Task: estimate the vdW-DF3-opt2 result for Al4Ag in R-3m, no. 166.
Answer: DOS near EF (about ±0.2 eV) 0.321 states/eV per atom

Q: What does DFT-PBEsol give for HgRh3La2 in R-3m, no. 166?
A: The DOS near EF (about ±0.2 eV) is 0.700 states/eV per atom, the polycrystalline shear modulus in the Voigt-Reuss-Hill approximation is 40.98 GPa, the E_VRH is 111.3 GPa, the elastic constant C11 is 191.3 GPa, the elastic constant C12 is 81.69 GPa and the elastic constant C13 is 106.1 GPa.

Task: estimate the BLYP result for PbGe3 in P-4m2 (+1% biaxial strain in the (110) plane).
Answer: DOS near EF (about ±0.2 eV) 0.207 states/eV per atom, avg. Fermi velocity vF 5.738 10⁵ m/s, strain energy Es 1.130 meV/atom and direction-averaged in-plane stress σip (positive for tension) 0.571 GPa

Task: estimate the SOGGA result for Ni6VTa in Pmm2, no. 25.
Answer: DOS near EF (about ±0.2 eV) 0.759 states/eV per atom

Task: estimate the AM05 result for Ti4C3O in Cmmm, no. 65.
Answer: DOS near EF (about ±0.2 eV) 0.321 states/eV per atom

Task: estimate the r2SCAN-L result for Ti2PbN in R-3m.
Answer: DOS near EF (about ±0.2 eV) 0.598 states/eV per atom and avg. Fermi velocity vF 4.315 10⁵ m/s

Q: What does DFT-r2SCAN give for Co4ReTi in F-43m, no. 216 (cell parameters taken from TiMnCo4)?
A: The DOS near EF (about ±0.2 eV) is 1.005 states/eV per atom, the spin polarization near the Fermi level is -27.08 % and the largest atomic spin magnetic moment is 1.741 μB.

Task: estimate the SCAN result for Ni2Mn3Cr in Amm2, no. 38 (under 4 GPa pressure).
Answer: DOS near EF (about ±0.2 eV) 1.214 states/eV per atom

Task: estimate the PBEsol+SOC result for FeAl5V2 in P-4m2, no. 115 (remark: not the ground state).
Answer: DOS near EF (about ±0.2 eV) 0.747 states/eV per atom, largest atomic spin magnetic moment 2.043 μB and magnitude of the largest atomic orbital magnetic moment 0.058 μB

Task: estimate the DFT-PBEsol result for SnNiLa2O6 in P4/mmm, no. 123.
Answer: DOS near EF (about ±0.2 eV) 0.155 states/eV per atom and spin polarization near the Fermi level 8.51 %

Q: What does DFT-HSE06 give for CmSe2 in P4/nmm, no. 129?
A: The DOS near EF (about ±0.2 eV) is 0.134 states/eV per atom, the spin polarization near the Fermi level is 8.75 % and the largest atomic spin magnetic moment is 6.827 μB.

Q: What does DFT-r2SCAN give for Fe3CrZr4 in P4/mmm, no. 123 (remark: doubtful: the cell isn't fully relaxed)?
A: The DOS near EF (about ±0.2 eV) is 0.873 states/eV per atom, the spin polarization near the Fermi level is -34.55 % and the largest atomic spin magnetic moment is 2.669 μB.

Task: estimate the DFT-HSE06 result for ZnPd2Ni4Mo in P-4m2, no. 115.
Answer: DOS near EF (about ±0.2 eV) 0.189 states/eV per atom

Q: What does DFT-r2SCAN give for CoPtFe3Mn3 in P4mm, no. 99?
A: The DOS near EF (about ±0.2 eV) is 0.667 states/eV per atom, the spin polarization near the Fermi level is -51.97 % and the largest atomic spin magnetic moment is 3.750 μB.

Q: What does r2SCAN+rVV10 give for Rh7W in Fm-3m, no. 225?
A: The DOS near EF (about ±0.2 eV) is 0.871 states/eV per atom.

Task: estimate the optB88-vdW result for In3Cu2Sb2 in C2/m, no. 12.
Answer: DOS near EF (about ±0.2 eV) 0.378 states/eV per atom